First-principles data

According to r2SCAN+D3(BJ)-ATM, AlGa2N5Sc2 (#160) (3 GPa) has a mean electronic relative permittivity of 7.836 and a long-wavelength refractive index (mean over directions) of 2.799.

At the MACE-MPA-0 (machine-learned potential) level, LaYInAl (F-43m) (on the lattice of LaYInZn) shows a lowest optical phonon at the zone centre (negative if imaginary) of 113.8 cm⁻¹.

At the PBEsol level, AuHf4Rh (#123) shows a resistivity at 300 K of 26.0 μΩ cm.

According to HSE06, AlB2As2Sb (P3m1) has a lattice constant a of 6.393 Å, a lattice constant b of 3.691 Å, a lattice constant c of 9.216 Å, a density of 4.890 g/cm³, a mean distance to the nearest neighbour of 2.204 Å and a mean distance from As to its nearest neighbour of 2.153 Å.

According to GW (G0W0 from r2SCAN), Ruddlesden-Popper Ba2O4Zr (-3% (001) biaxial strain) has a calculated smallest direct gap of 4.888 eV.

At the rVV10 level, F8MgNbO2V (#8) (remark: without LO-TO splitting) shows a highest zone-center phonon of 1065 cm-1.

According to MS1, AlAs3Ga4Sb2 (#160) has a formation energy of -0.29 eV/atom.

At the PBEsol level, SrPdCuGe2 (I-4m2) (at 16 GPa) shows a calculated band gap of 0.00 eV.

According to r²SCAN, CuHf (#51) (at the lattice parameters of HfPd) has a density of states within about 0.2 eV of the Fermi level of 1.240 states/eV per atom, a mean Fermi velocity of 2.343 10⁵ m/s, a Drude plasma energy (mean over directions) of 3.876 eV and a resistivity times mean free path, ρλ (mean over directions) of 10.75 10⁻¹⁶ Ω m².

At the TM level, AsO3Y (#160) shows a volume of 17.2 Å³/atom.

According to r2SCAN+rVV10, ordered MoS0.5Te1.5 (#164) has a lowest optical phonon at the zone centre (negative if imaginary) of 15.56 cm⁻¹.

According to r²SCAN, CrNbRuTa (#99) has a lattice constant a of 3.112 Å, a lattice constant c of 6.263 Å, a density of 11.69 g/cm³ and a mean distance to the nearest neighbour of 2.681 Å.

At the rSCAN level, ordered Sn0.125Ge0.75Si0.125 (#156) (remark: doubtful: it includes the strain energy of another functional's geometry) shows a formation energy of 0.07 eV/atom.

According to LDA, CuInSe4Si (#82) has an electron effective mass of 0.14 m_e.

According to PBEsol, InRh2Zn (#123) (-2% (110) biaxial strain) has a density of states within about 0.2 eV of the Fermi level of 0.312 states/eV per atom, a mean Fermi velocity of 6.218 10⁵ m/s, an energy relative to the unstrained cell of 13.62 meV/atom and a mean in-plane stress, positive in tension of -7.806 GPa.

Experimentally, Ga0.8Al0.2Sb (alloy, F-43m) has a band gap of 0.94 eV (300 K, cast ingot, p-type 8.6e17 to 2.8e18 cm-3, optical). According to HSE06, ordered Ga0.8Al0.2Sb (#44) has a calculated band gap of 1.01 eV.

At the rMS-RPBEl level, BiGaOSc2 (#123) (remark: doubtful: the cell and its end members may not have kept one structure) shows an energy of mixing from Sc3GaO and Bi3GaO in the Pm-3m structure of -21.39 meV/atom.

According to r2SCAN+D3(BJ), In2SSc2Se5 (#8) (at the lattice parameters of Y2In2Se5S) (remark: without LO-TO splitting) has a highest zone-center phonon of 280 cm-1.

At the PBEsol level, Ba4Cd (#87) (remark: without LO-TO splitting) shows a highest zone-center phonon of 88 cm-1.

According to WC, Al6CuLa2Zn (#99) has a calculated band gap of 0.00 eV.

According to HSE06, AgAsIn2Te2 (#119) has a lowest optical phonon at the zone centre (negative if imaginary) of 32.63 cm⁻¹.

At the PBEsol level, C4Hf3NbTa4 (#1) shows a formation energy of -0.64 eV/atom.

At the EAM (force field) level, Al2CuPt3 (#156) (+2.4% (0001) biaxial strain) (remark: doubtful: it relaxed to a cell whose proportions differ from the given one's by over 8%) shows a volume of 14.9 Å³/atom.

At the PBEsol level, Bi2MgO6 (#12) shows a lowest optical phonon at the zone centre (negative if imaginary) of -114.4 cm⁻¹.